r²SCAN+D3(BJ) run on niobium molybdenum sulfide (NbMoS₄) in Cm, monoclinic, freestanding sheet, 1 layer finished: energy of cleavage = 0.5 J/m2
PBE+D3(BJ) run on MoS₅SeW₂ in Cm, monoclinic, freestanding sheet, 2 layers finished: energy of cleavage = 0.6 J/m2